Computed values

When a substitutional Pd impurity at the Ga site (Pd_{Ga}) in cubic GaP (net magnetization 2 μB (q = -1), 1 μB (q = -2)) is calculated with HISS (remark: the spin is unsure; such barriers missed their lab check, and real ones can be far lower), the Marcus capture barrier (electron capture at charge -1) is 0.75 eV.

When the reaction Hf* + 4 F* + Sn(acac)2(g) → Hf vacancy + HfF3(acac)(g) + SnF(acac)(g) at a top Hf atom (originally bonded to 6 F) on a-HfOF₂ (cell area 1.39 nm²) is calculated with rev-vdW-DF2//r2SCAN+rVV10 (remark: r2SCAN+rVV10 missed its lab check on which materials etch; one site of one small amorphous model), the overall reaction energy per atom removed is 1.82 eV.

When a Cl atom (in ClGa; bonded to Ga) of reacted GaCl3 (split into ClGa (on Co) and 2 × Cl (on Co)) on pristine cobalt (0001) substrate (θ = 1.19 nm⁻²) is calculated with r2SCAN ΔSCF on r2SCAN+rVV10 geometries (remark: its lab check passed, but had no case like this; other products may be lower; a charge-transfer final state, so the main line may lie higher), the core-level Cl 2p3/2 binding energy (from the Fermi level, calibrated to one measured line) is 198.47 eV.

When gaseous InBr3(NCMe) (name: (acetonitrile)tribromoindium) is calculated with G0W0@ωB97X-D3(BJ)//ωB97X-D3(BJ), the binding energy of occupied level 1 (counted from the highest, with levels of like energy grouped) is 10.1 eV.

We ran ωB97M-V//r2SCAN+rVV10 on the reaction O-InCl2* + H2O → O-InCl(OH)* + HCl (co-reactant's ligand exchange; following O-H* + InCl3 → O-InCl2* + HCl; the grafted In is bonded to one O and one OH of the surface) on hydroxylated rutile SnO₂(110) with 4.7 terminal OH and 4.7 bridging OH per nm² (surface supercell of 1.29 nm²) (remark: not checked against measurements; other bonds change too; sensitive to the slab's thickness) and found that its reaction energy (from the separated reactants to the separated products) is 0.69 eV and its desorption energy of the gaseous product is 0.45 eV.

We ran r2SCAN+rVV10 on the band of the rock of SiH2 bonded to Cl and Sn (one mode per cell) at the reacting site after the step SiH2Cl2(g) → SiH2Cl* + Cl* (at the two atoms of one dimer (bare Si and bare Sn)) on Si(001)-(2×1) surface terminated with hydrogen except at the reaction site (simulation cell of 2.4 nm²) (remark: not checked against measurements; the product may have lower forms) and found that its infrared intensity (per cell, field normal to the surface) is 0.1 km/mol.

We ran DFT (r2SCAN) on an O atom (bonded to 2 In and 1 Ga at 1.86 to 2.08 Å) in In-Ga-Zn oxide (amorphous, 3:1:1 metal atomic ratio) (melt-quench model no. 7, without defects) (remark: such values missed their lab check; a learned potential made the glass) and found that its quadrupole coupling C_Q of ¹⁷O is 6.24 MHz and its field-gradient asymmetry η is 0.54.

When the product complex of the gas-phase ligand exchange Pt(CH2CHCH2)2 + GeH4 → PtH(CH2CHCH2) + GeH3CH2CHCH2 (singlet) is calculated with PBE0-D3(BJ)//ωB97X-D3(BJ) (remark: not checked against measurements), the enthalpy at 298 K relative to the separated reactants is -42.5 kJ/mol.